Simulation summary

compound  symmetry  case  method  remark  result
wurtzite AlAs  -  (101̄0) surface plane, 14.0 Å film  r²SCAN  -  average distance from each atom to its closest neighbor 2.424 Å; separation of the film's two opposite outermost atomic planes 12.02 Å; shortest nearest-neighbor distance 2.345 Å
GeSSe  -  neutral antisite Se on the S sublattice (Se_{S}) in a sheet, 48-atom cell  HSE06@PBE  -  calculated maximum bandgap in the neighbourhood of the Fermi energy 0.673 eV; calculated E_LUMO − E_HOMO 0.673 eV
Ti2CuAl3  Cm  (010) surface, 5.8 Å film  r²SCAN  -  WF 4.1 eV
orthorhombic PtPdGeSi  Pmn2₁, #31  -  optB86b-vdW  -  electronic density of states near the Fermi level (within about 0.2 eV) 0.262 states/eV per atom
rhombohedral indium gallium aluminum antimonide (In₂Ga₂AlSb₅)  R3m, #160  (112̄0) surface plane, 9.0 Å film  BLYP  doubtful: it includes the strain energy of another functional's geometry  surface energy γ 0.3 J/m^2
orthorhombic hafnium tin sulfide (HfSnS₄)  Imma, #74  -  PBEsol  -  calculated lowest direct bandgap 0.328 eV
orthorhombic W₃Ge₂Si₄  Fmm2, #42  -  SevenNet-0 (machine-learned potential)  -  mean atomic volume 14 A^3/atom
monoclinic In₃Sb₃SeTe₄S₄  Cm, #8  -  PBE+D3(BJ)  -  formation energy referenced to the Cm phases of In₃Sb₃SeTe₈ and In₃Sb₃SeS₈ 16.69 meV/atom
trigonal Ag-Au-Cu-Sn compound AgAuCuSn  P3m1, #156  (112̄0) surface plane, 6.3 Å film  PBEsol  -  WF 4.4 eV
monoclinic tungsten molybdenum selenide (W₃MoSe₈)  Pm, #6  -  r²SCAN  -  calculated VBM–CBM gap 0.0 eV
tetragonal Mg₅S₄Te  I4̄m2, #119  (100) surface plane, 6.2 Å film  HSE06  -  calculated lowest direct bandgap 2.689 eV
rock-salt PbTe  Fm-3m  neutral F interstitial, 32-atom cell, Te-rich  PBEsol  doubtful: it includes the strain energy of another functional's geometry  energy of formation -2.1 eV
Bi₄Sb₂Se₉  -  2D sheet  PBE  -  IP 5.6 eV
monoclinic barium selenide (BaSe₂)  C2/c, #15  (010) surface plane, 12.0 Å film  LDA  -  electron affinity 3.4 eV
luzonite AlGa₃As₄  -  Sn dopant on a Ga site (Sn_{Ga}), 1 in 12  PBEsol  -  lattice parameter along the a axis 5.733 Å; average distance from the impurity site to the 4 nearest atoms 2.642 Å; relative change in volume per atom 2.329 %
alpha-PtO₂  P3̄m1, #164  2D sheet, 1 layer  HSE06@PBE  -  IP 8.1 eV
cubic lanthanum iron phosphide (LaFe₄P₁₂)  Im3̄, #204  -  PBE  -  electronic density of states near the Fermi level (within about 0.4 eV) 0.289 states/eV per atom
PdNiGaAs  Pmn21  -  r²SCAN  -  mean atomic volume 15 A^3/atom
tetragonal iron nickel gallium nitride (FeNi₂GaN)  P4/mmm, #123  -  PET-OMat-S (machine-learned potential)  -  mean atomic volume 11 A^3/atom
anosovite-type Ta₃N₅  -  -  PBEsol  -  calculated VBM–CBM gap 1.1 eV
monoclinic Al₃PAsSb  Cm, #8  neutral O at an interstitial site (Oᵢ), 36-atom cell  HSE06  -  calculated maximum bandgap in the neighbourhood of the Fermi energy 1.659 eV; calculated E_LUMO − E_HOMO 1.659 eV
trigonal molybdenum chromium nitride (Mo₃CrN₄)  P3̄m1, #164  (101̄0) surface plane, 12.2 Å film  SevenNet-l3i5 (machine-learned potential)  -  surface energy γ 1.8 J/m^2
trigonal Al₂AsBi  P3m1, #156  (112̄0) surface plane, 6.4 Å film  PBE+D3  -  calculated VBM–CBM gap 0.3 eV
Al2SbP  R3m  (11-20) surface, 4.1 Å film  PBE  doubtful: it includes the strain energy of another functional's geometry  surface energy γ 0.5 J/m^2
YAgIn  I4mm  (110) surface, 7.4 Å film  PBE  -  WF 3.5 eV
trigonal WMoSe₃Te  P3m1, #156  neutral antisite Mo on the Te sublattice (Mo_{Te}) (next to 3 W), 36-atom cell, from the pure elements  MACE-MPA-0 (machine-learned potential)  doubtful: it includes the strain energy of another functional's geometry  energy of formation 2.4 eV
rhombohedral sodium tantalum niobium oxide (Na₂TaNbO₆)  R3, #146  -  LAK  doubtful: it includes the strain energy of another functional's geometry  formation energy -2.9 eV/atom
tetragonal Zr-W compound ZrW₂  I4₁/amd, #141  neutral antisite W on the Zr sublattice (W_{Zr}), under -2.4% of biaxial strain in the (001) plane, 24-atom cell  PBEsol  -  electronic density of states near the Fermi level (within about 0.4 eV) 0.504 states/eV per atom
monoclinic ZrSnGe₄Si₂O₁₆  Cm, #8  -  TASK  -  conduction-band effective mass 0.39 m₀
orthorhombic MgSiN₂  Pna2₁, #33  (100) surface plane, 10.6 Å film  LDA  -  IP 5.1 eV
trigonal molybdenum nitride (MoN)  P31c, #159  O dopant on a N site (O_{N}) (site 2 of 2), 1 in 16  r²SCAN  -  electronic density of states near the Fermi level (within about 0.4 eV) 0.337 states/eV per atom
orthorhombic W₃GeSi₅  Fmm2, #42  Zr dopant on a W site (Zr_{W}) (next to 1 Ge and 9 Si), 1 in 9  r²SCAN  -  electronic density of states near the Fermi level (within about 0.4 eV) 0.192 states/eV per atom